When SiAl2C (R-3m) is calculated with DFT-r2SCAN, the mass density is 2.756 g cm⁻³, the average nearest-neighbor distance is 2.141 Å, the unit cell dimension a is 3.098 Å, the unit-cell edge length c is 20.46 Å and the mean distance d_avg of the 2 nearest atoms from the Si site is 2.395 Å.

We ran DFT-r2SCAN on ZrNiGe2 (P4/nmm) and found that its mass density is 7.588 g cm⁻³, its average nearest-neighbor distance is 2.560 Å, its unit cell dimension a is 3.797 Å, its unit-cell edge length c is 8.963 Å and its mean distance d_avg of the 8 nearest atoms from the Ni site is 2.524 Å.

When AuYO2 (R-3m) is calculated with DFT-PBEsol, the mass density is 8.162 g cm⁻³, the average nearest-neighbor distance is 2.071 Å, the unit cell dimension a is 3.533 Å, the unit-cell edge length c is 17.95 Å and the mean distance d_avg of the 6 nearest atoms from the Y site is 2.265 Å.

When MnGa2 (I4/mmm) is calculated with DFT-PBEsol, the mass density is 8.173 g cm⁻³, the average nearest-neighbor distance is 2.536 Å, the unit cell dimension a is 3.070 Å, the unit-cell edge length c is 8.379 Å and the mean distance d_avg of the 10 nearest atoms from the Ga site is 2.636 Å.

When CoAgInSb (Pmn21) is calculated with DFT-PBEsol, the mass density is 8.913 g cm⁻³, the average nearest-neighbor distance is 2.593 Å, the unit cell dimension a is 3.242 Å, the b-axis lattice constant is 6.880 Å, the unit-cell edge length c is 6.738 Å and the mean distance d_avg of the 10 nearest atoms from the Ag site is 2.897 Å.

When FeCuSn (Cmcm) is calculated with DFT-PBEsol, the mass density is 9.209 g cm⁻³, the average nearest-neighbor distance is 2.544 Å, the unit cell dimension a is 4.314 Å, the b-axis lattice constant is 7.511 Å, the unit-cell edge length c is 5.301 Å and the mean distance d_avg of the 11 nearest atoms from the Sn site is 2.705 Å.

We ran r2SCAN+D3(BJ) on HfTiVTe6 (P3m1) and found that its mass density is 6.960 g cm⁻³, its average nearest-neighbor distance is 2.785 Å, its unit cell dimension a is 3.828 Å, its unit-cell edge length c is 19.61 Å and its mean distance d_avg of the 3 nearest atoms from the Te site is 2.786 Å.

We ran DFT-PBEsol on PtAu2Ag4 (Cmmm) and found that its mass density is 14.51 g cm⁻³, its average nearest-neighbor distance is 2.742 Å, its unit cell dimension a is 4.212 Å, its unit-cell edge length c is 2.778 Å and its mean first-shell distance at the Ag site is 2.853 Å.

We ran DFT-r2SCAN on Cu2CdTiTe4 (I-42m) and found that its mass density is 5.715 g cm⁻³, its average nearest-neighbor distance is 2.627 Å, its unit cell dimension a is 6.163 Å, its unit-cell edge length c is 12.20 Å and its mean distance d_avg of the 4 nearest atoms from the Ti site is 2.637 Å.

When NbMo2Se4Te2 (P-6m2) is calculated with r2SCAN+D3(BJ), the mass density is 6.859 g cm⁻³, the average nearest-neighbor distance is 2.623 Å, the unit cell dimension a is 3.381 Å, the unit-cell edge length c is 20.94 Å and the mean distance d_avg of the 6 nearest atoms from the Nb site is 2.780 Å.

We ran DFT-r2SCAN on Ti2TaMoGe2 (Pmc21) and found that its mass density is 8.801 g cm⁻³, its average nearest-neighbor distance is 2.588 Å, its unit cell dimension a is 3.441 Å, its b-axis lattice constant is 8.353 Å, its unit-cell edge length c is 6.800 Å and its mean first-shell distance at the Ti site is 2.812 Å.

We ran DFT-r2SCAN on Ir3Pt9Al4 (Amm2) and found that its mass density is 17.37 g cm⁻³, its average nearest-neighbor distance is 2.601 Å, its unit cell dimension a is 7.848 Å, its b-axis lattice constant is 7.688 Å, its unit-cell edge length c is 7.732 Å and its mean first-shell distance at the Ir site is 2.753 Å.

We ran DFT-r2SCAN on Sn7S5SeTe (R3m) and found that its mass density is 5.352 g cm⁻³, its average nearest-neighbor distance is 2.824 Å, its unit cell dimension a is 4.168 Å, its unit-cell edge length c is 74.11 Å and its mean distance d_avg of the 6 nearest atoms from the Sn site is 2.995 Å.

When Zn2CrO4 (C2/c) is calculated with DFT-HSE06, the mass density is 4.067 g cm⁻³, the average nearest-neighbor distance is 1.819 Å, the unit cell dimension a is 8.607 Å, the b-axis lattice constant is 9.147 Å, the unit-cell edge length c is 5.253 Å and the lattice angle β of the conventional cell is 103.0 deg.

When Zr3Ni4 (I4/mmm) is calculated with DFT-r2SCAN, the mass density is 7.777 g cm⁻³, the average nearest-neighbor distance is 2.640 Å, the unit cell dimension a is 3.280 Å, the unit-cell edge length c is 20.18 Å and the mean first-shell distance at the Zr site is 2.938 Å.

When ordered Mg0.75Zn0.25S0.25Te0.25Se0.5 (Amm2) is calculated with DFT-PBEsol, the mass density is 3.664 g cm⁻³, the average nearest-neighbor distance is 2.519 Å, the unit cell dimension a is 4.161 Å, the b-axis lattice constant is 8.410 Å, the unit-cell edge length c is 11.81 Å and the mean distance d_avg of the 4 nearest atoms from the Mg site is 2.594 Å.

When Pu2O2Se (P-3m1) is calculated with DFT-PBEsol, the mass density is 11.42 g cm⁻³, the average nearest-neighbor distance is 2.433 Å, the unit cell dimension a is 3.851 Å, the unit-cell edge length c is 6.785 Å and the mean distance d_avg of the 6 nearest atoms from the Se site is 2.951 Å. Experimentally, Pu2O2Se (P-3m1) has a = 3.96, c = 6.98 Å (La2O3 type).

We ran DFT-r2SCAN on RuAgCo (Pmm2) and found that its mass density is 10.45 g cm⁻³, its average nearest-neighbor distance is 2.621 Å, its unit cell dimension a is 2.730 Å, its b-axis lattice constant is 3.777 Å, its unit-cell edge length c is 8.259 Å and its mean distance d_avg of the 12 nearest atoms from the Ag site is 2.738 Å.

We ran DFT-r2SCAN on WPd2NiGe2 (P-4m2) and found that its mass density is 11.16 g cm⁻³, its average nearest-neighbor distance is 2.487 Å, its unit cell dimension a is 3.637 Å, its unit-cell edge length c is 6.760 Å and its mean distance d_avg of the 12 nearest atoms from the W site is 2.742 Å.

When C4H6 (C2/m) (under biaxial strain of -0.75% in the (001) plane) is calculated with r2SCAN+D3(BJ), the mass density is 1.043 g cm⁻³, the average nearest-neighbor distance is 1.115 Å, the d_min(H–first shell) is 1.092 Å and the longest H bond length in the first coordination shell is 1.093 Å.

When Zr2FeIn (P4/mmm) is calculated with DFT-PBEsol, the mass density is 7.878 g cm⁻³, the average nearest-neighbor distance is 2.816 Å, the unit cell dimension a is 3.157 Å, the unit-cell edge length c is 7.468 Å and the mean distance d_avg of the 13 nearest atoms from the Zr site is 3.006 Å.

When Mn5Te4 (I4/m) is calculated with DFT-PBEsol, the mass density is 7.886 g cm⁻³, the average nearest-neighbor distance is 2.519 Å, the unit cell dimension a is 9.232 Å, the unit-cell edge length c is 3.879 Å and the mean first-shell distance at the Mn site is 2.579 Å.

We ran r2SCAN+D3(BJ) on InSe3 (Cmcm) and found that its mass density is 6.195 g cm⁻³, its average nearest-neighbor distance is 2.731 Å, its unit cell dimension a is 3.838 Å, its b-axis lattice constant is 26.71 Å, its unit-cell edge length c is 3.678 Å and its mean distance d_avg of the 9 nearest atoms from the In site is 3.100 Å.

We ran DFT-r2SCAN on PbHfO3 (P4mm) (remark: doubtful) and found that its mass density is 10.19 g cm⁻³, its average nearest-neighbor distance is 2.138 Å, its unit-cell edge length c is 4.183 Å and its mean distance d_avg of the 6 nearest atoms from the Hf site is 2.077 Å.

When Sc3CrN4 (P2/c) is calculated with DFT-r2SCAN (remark: not the ground state), the mass density is 4.674 g cm⁻³, the average nearest-neighbor distance is 2.178 Å, the unit cell dimension a is 5.393 Å, the b-axis lattice constant is 6.253 Å, the unit-cell edge length c is 5.427 Å and the lattice angle β of the conventional cell is 109.5 deg.

When Ta2W3Sn (Cmmm) is calculated with DFT-r2SCAN, the mass density is 16.59 g cm⁻³, the average nearest-neighbor distance is 2.803 Å, the unit cell dimension a is 4.501 Å, the b-axis lattice constant is 13.61 Å, the unit-cell edge length c is 3.373 Å and the mean distance d_avg of the 14 nearest atoms from the Ta site is 3.005 Å.

We ran r2SCAN+D3(BJ) on V2Zr2Se7Te (Pm) and found that its mass density is 5.690 g cm⁻³, its average nearest-neighbor distance is 2.581 Å, its unit cell dimension a is 6.315 Å, its b-axis lattice constant is 3.625 Å, its unit-cell edge length c is 12.30 Å and its lattice angle β of the conventional cell is 90.19 deg.

When Al3PAsSb (P3m1) is calculated with DFT-r2SCAN, the mass density is 3.541 g cm⁻³, the average nearest-neighbor distance is 2.451 Å, the unit cell dimension a is 4.081 Å, the unit-cell edge length c is 40.13 Å and the mean distance d_avg of the 4 nearest atoms from the Al site is 2.505 Å.

We ran DFT-r2SCAN on Lu6Te2S (C2/m) and found that its mass density is 8.868 g cm⁻³, its average nearest-neighbor distance is 2.863 Å, its unit cell dimension a is 14.68 Å, its b-axis lattice constant is 3.829 Å, its unit-cell edge length c is 9.307 Å and its lattice angle β of the conventional cell is 106.8 deg.

When Zr2PdAuGa2 (P-3m1) (P-3m1-ordered, unlike-pair fraction 38%) is calculated with DFT-PBEsol, the mass density is 9.914 g cm⁻³, the average nearest-neighbor distance is 2.667 Å, the unit cell dimension a is 4.406 Å and the unit-cell edge length c is 24.92 Å.

We ran DFT-r2SCAN on LaCoAl4 (Cmcm) and found that its mass density is 4.630 g cm⁻³, its average nearest-neighbor distance is 2.582 Å, its unit cell dimension a is 4.132 Å, its b-axis lattice constant is 16.04 Å, its unit-cell edge length c is 6.618 Å and its mean first-shell distance at the Al site is 2.849 Å. Measurements on LaCoAl4 (orthorhombic, Pmma) find a density of 4.61 g/cm³.

We ran DFT-r2SCAN on Ca4Cu8SnGeAs6 (I-42m) and found that its mass density is 6.076 g cm⁻³, its average nearest-neighbor distance is 2.574 Å, its unit cell dimension a is 5.853 Å, its unit-cell edge length c is 20.89 Å and its mean distance d_avg of the 4 nearest atoms from the Sn site is 2.619 Å.